Simulation summary

* Cd<sub>6</sub>ZnHg<sub>3</sub>Se<sub>2</sub>Te<sub>8</sub> (space group C2, no. 5): PBE (remark: doubtful: it relaxed to a cell whose proportions differ from the given one's by over 8%) Cd<sub>3</sub>Hg<sub>2</sub>SeTe<sub>4</sub>–Cd<sub>3</sub>Zn<sub>2</sub>SeTe<sub>4</sub> mixing energy (I-4m2 endmembers as reference) 0.665 meV/atom
* Cd<sub>3</sub>ZnHgSeTe<sub>4</sub> (space group C222, no. 21): PBEsol (remark: doubtful: it includes the strain energy of another functional's geometry) Cd<sub>3</sub>Hg<sub>2</sub>SeTe<sub>4</sub>–Cd<sub>3</sub>Zn<sub>2</sub>SeTe<sub>4</sub> mixing energy (I-4m2 endmembers as reference) 0.090 meV/atom